First-principles data

crystal	case	functional	remark	isotropic ¹¹⁵In hyperfine coupling a [MHz]	axial ¹¹⁵In hyperfine coupling b (A∥ = a + 2b) [MHz]
bixbyite indium oxide	Cd incorporated on the In sublattice, charge 0, spin 1/2, on the In site with 6 O at a mean 2.19 Å, about C2 symmetry, nucleus: In with 6 O at 2.13 to 2.20 Å, 4.14 Å from the atom with the most spin, mean of 2 alike	DD-PBE0 on HSE06 geometries	the isotropic part lacks core polarization	-27.0	-0.46